DFT results

According to r2SCAN, a (110)-oriented cubic Be26SbSe27 surface [F-43m] has an E_surf of 0.38 J m-2.
At the r2SCAN level, a (110)-oriented monoclinic Al5As3Se3 surface [Cm] shows an E_surf of 0.72 J m-2.
According to r2SCAN, the (120) surface of GdFeO3 [Pnma] has an E_surf of 1.41 J m-2.
According to r2SCAN, the (001) surface of Cu2FeSnSe4 [I-42m] has an E_surf of 0.33 J m-2.
According to r2SCAN, a (201)-oriented cubic Nb6IrAu surface [Pm-3] has an E_surf of 2.64 J m-2.
According to r2SCAN, a (130)-oriented orthorhombic YGe3 surface [Cmcm] has an E_surf of 0.93 J m-2.
At the r2SCAN level, a (211)-oriented tetragonal MgHfO3 surface [I4/mcm] (remark: perhaps lowered by a distortion) shows an E_surf of 0.28 J m-2.
According to r2SCAN, a (01-15)-oriented rhombohedral ordered Hf0.75Zr2.25O surface [R32] has an E_surf of 2.11 J m-2.
According to r2SCAN, a (105)-oriented tetragonal Fe2Co2Al surface [I4/mmm] has an E_surf of 2.47 J m-2.
At the r2SCAN level, a (310)-oriented cubic Y4Sb3 surface [I-43d] shows an E_surf of 0.89 J m-2.
According to r2SCAN, a (221)-oriented orthorhombic Mn3Co surface [Cmcm] has an E_surf of 1.98 J m-2.
Measurements on Al2O3 (R-3c) find a mean surface energy of 1 J/m² (from equilibrium with liquid nickel, sessile drop). At the r2SCAN level, the (0001) surface of α-Al2O3 [R-3c] shows an E_surf of 1.88 J m-2.
According to r²SCAN+U, a (11-2)-oriented monoclinic Y5W2O12 surface [C2/m] has an E_surf of 1.11 J m-2.
According to r²SCAN+rVV10, a (10-2)-oriented monoclinic HfTeO5 surface [C2/c] has an E_surf of 1.27 J m-2.
At the r2SCAN level, the (110) surface of Sc2CoIr5B2 [P4/mbm] (another cut) shows an E_surf of 2.46 J m-2.
According to r2SCAN, a (111)-oriented antiperovskite Sc3InN surface has an E_surf of 1.80 J m-2.